Computed values

formula; system; method; remark; ΔE_rxn per molecule (vs uncoated surface + gas, negative if favourable) [eV]
bare Cu(100); ordered monolayer of the thiol C18H38S (R-SH → RS* + ½ H2, R = octadecyl), 5.26 molecules per nm², 2 per cell; BEEF-vdW on rev-vdW-DF2 geometries; "not checked against measurements; without the metal adatoms that real thiolates bind"; -1.94